crystal & space group & theory & result \\
\hline
rhombohedral Al$_{2}$MgSe$_{2}$S$_{2}$ & R-3m & r2SCAN+rVV10 & average volume of magnesium atoms by Bader partitioning 5.6 Å^3; average volume of aluminum atoms by Bader partitioning 6.0 Å^3; average volume of selenium atoms by Bader partitioning 38.1 Å^3; average volume of sulfur atoms by Bader partitioning 31.5 Å^3 \\
monoclinic ZnAgKBr$_{4}$ & P2$_{1}$/m & r2SCAN+rVV10 & average volume of potassium atoms by Bader partitioning 22.2 Å^3; average volume of silver atoms by Bader partitioning 21.3 Å^3; average volume of zinc atoms by Bader partitioning 12.9 Å^3; average volume of bromine atoms by Bader partitioning 36.3 Å^3 \\